DFT results

amorphous In-Ga-Zn oxide (In:Ga:Zn = 2:2:1), O atom (bonded to 2 In and 1 Ga; 3.93 Å from the defect) at interstitial H (charge +1; as a hydroxyl; nearest metals Ga at 2.3 Å, Ga at 2.4 Å, Ga at 2.6 Å, Zn at 2.7 Å and In at 2.7 Å) | HSE06 on r²SCAN geometries (remark: such values missed their lab check; a learned potential made the glass) | electric quadrupole coupling constant C_Q of the O-17 nucleus 5.84 MHz
adsorbate-free Co(0001) surface, ordered monolayer of the phosphonic acid C2H7O3P (R-PO(OH)2 → RPO3H* + ½ H2, R = ethyl), molecules packed at 4.76 per nm², 1 to a cell | r²SCAN+rVV10 on rev-vdW-DF2 geometries (remark: not checked against measurements) | monolayer formation energy per molecule from the uncoated substrate and the vapor (negative values favorable) -1.98 eV | work function of the bare surface 5.11 eV
a free-standing (-111) film of 5 cation layers cut from monoclinic (P21/c) Hf0.5Zr0.5O2, Hf and Zr in alternate planes, 1×2 cell, bare | one-shot HSE06 on r²SCAN+rVV10 orbitals and geometries (remark: not checked against measurements; the k-mesh can miss a band edge) | two-surface average ionization energy (IE) 7.58 eV | Eea averaged over the two sides 2.40 eV | calculated bandgap (counting any surface states) 5.18 eV
GaP (gallium monophosphide), Sb at the Ga position, BTE-RTA at 300 K, neutral defect density of 1e20 cm^-3 | r²SCAN + T-matrix and Boltzmann transport (remark: this method missed its lab check; its structure depends on the supercell's size) | phonon frequency f_50 at 50% of the accumulated κph 2.4 THz | MFP below which phonons contribute 50% of the lattice thermal conductivity 83 nm
free pair of neutral carbon and manganese atoms, lowest-lying state found, central collision (b = 0), energy in the centre-of-mass frame | scalar-relativistic CCSD(T) (remark: not checked against measurements) | minimum interatomic separation R_min in a collision at 1000 eV 0.3328 Å | minimum interatomic separation R_min in a collision at 3000 eV 0.2055 Å
O vacancy in the vicinity of the a-InGaZnO4/a-Al2O3 interface, at a depth of 3.9 Å in amorphous InGaZnO4 from interface 2, with 3 Ga and 1 Zn nearest neighbors | HISS (remark: one site in one model; not converged with the cell's size; an unsure charge correction; a lower structure may be missing; the same calculation in HSE06 missed its lab check) | spacing of the (q/q−1) and (q+1/q) charge transition levels, U_eff = ε(q/q−1) − ε(q+1/q), at q = +1 -1.18 eV
charge-compensated wurtzite AlN with 4.17% of the cation sites and 4.17% of the N sites vacant, fully relaxed Al46N46 supercell | DFT-r2SCAN | static k value perpendicular to the c-axis at fixed strain 7.61 | ε33^S (static) 9.95
dissociation of adsorbed SiCl3I into adsorbed SiCl3 and an adsorbed I atom on Si-terminated IrSi(011) (axes b < a < c) | harmonic transition-state theory on optB88-vdW//rev-vdW-DF2 (remark: the same calculation in rev-vdW-DF2 missed its lab check on barriers) | log10(kf/s⁻¹) at 200 °C 9.6 | log10(kf/s⁻¹) at 300 °C 10.1 | log10(kf/s⁻¹) at 400 °C 10.5 | log10 of the reverse rate constant in s⁻¹ at 300 °C, per site at unit coverages -4.2 | log10 of the reaction probability per incident gas molecule at 300 °C -0.8
the gas-phase reaction [CaH2]2 → 2 CaH2 | ωB97M(2)//PBE0-D3(BJ) (remark: not checked against measurements) | Δ_dissH(298 K) 218.2 kJ mol⁻¹
clean (10-10) surface of GaN, Cl atom (in Cl2MoO2; bonded to Mo, and to Ga of the surface) of reacted MoO2Cl2 (split into ClMoO2 (on Ga and N) and Cl (on Ga)), surface coverage 1.01 nm⁻² | r²SCAN ΔSCF on r²SCAN+rVV10 geometries (remark: its lab check passed, but had no case like this; other products may be lower) | Cl 2p3/2 binding energy (referenced to the vacuum level of the adsorbate-free surface, calibrated to one measured line) 203.90 eV
interstitial H near SiO2 on Si-strained Si0.5Ge0.5(001), amorphous SiO2 layer, 0.4 Å away from interface 1, bonded to 1 silicon atom(s) when the charge is +1 and 1 when it is -1 | TASK (remark: one site in one model; includes a wider rearrangement of the stack; the same calculation in HSE06 missed its lab check) | trap energy ET − EV for the +1/-1 transition, with respect to the Si0.5Ge0.5 valence band 0.36 eV
SiCH3 adsorbed on the Co/Si termination of CoSi(100) | rev-vdW-DF2 | adsorbate net charge from Bader charge analysis 0.35 e | adsorption-induced work function shift Δφ for a surface area of 1.17 nm² per adsorbate -0.36 eV | wavenumber of the stiffest harmonic adsorbate mode 3032 1/cm
bare W(110), ordered monolayer of the alcohol C18H38O (R-OH → RO* + ½ H2, R = octadecyl), 4.72 molecules per nm², 1 per cell | optB88-vdW on rev-vdW-DF2 geometries (remark: this kind of calculation missed its lab check; such changes were mostly too negative; noisy by about 0.05 eV) | ΔΦ -2.36 eV
the gas-phase ion-pair formation e⁻ + SnHF2 → SnF2⁺ + H⁻ + e⁻ | CCSD(T)//ωB97X-D3(BJ) (remark: not checked against measurements) | Eth (thermochemical, 0 K) 11.21 eV
interstitial H in amorphous In-Ga-Zn oxide (In:Ga:Zn = 1:3:6), charge 0, with H bonded to Zn at 1.81 Å, Zn at 1.83 Å, and 2.18 Å from the nearest O | DFT-r2SCAN (remark: a learned potential made the glass) | q_Bader(H) -0.17 e
amorphous In-Ga-Zn oxide (In:Ga:Zn = 5:1:6), O atom (bonded to 2 In and 2 Zn; 2.74 Å from the defect) at interstitial H (charge -1; as a hydroxyl; nearest metals Zn at 2.3 Å, Zn at 2.4 Å, In at 2.7 Å, In at 2.7 Å and In at 3.1 Å) | HSE06 on r²SCAN geometries (remark: such values missed their lab check; a learned potential made the glass; metals trap two of the electrons, and in HSE06 such forms are almost never as stable as charge +1; includes a lasting rearrangement of the glass) | electric quadrupole coupling constant C_Q of the O-17 nucleus -2.17 MHz